Computed values

formula, symmetry, functional, mean density of states in a window of roughly ±0.4 eV centred on E_F [states/eV per atom]
AlO4W, Cmmm, DFT (PBEsol), 0.196
Al5W, P6322, SCAN+rVV10, 0.195